{"formula": "germanium (Ge)", "case": "point defect Cu_Ge", "xc": "DD-RSH-CAM", "distance from the Cu atom to its nearest neighbour, Ge (charge -1) [Å]": 2.29, "displacement of the Cu atom from the lattice site (charge -1) [Å]": 0.03, "distance from the Cu atom to its nearest neighbour, Ge (charge -2) [Å]": 2.29, "displacement of the Cu atom from the lattice site (charge -2) [Å]": 0.05}
{"formula": "zinc-blende GeSi", "case": "point defect Cu_Si", "xc": "HSE06", "distance from the Cu atom to its nearest neighbour, Ge (charge -2) [Å]": 2.29, "displacement of the Cu atom from the lattice site (charge -2) [Å]": 0.01}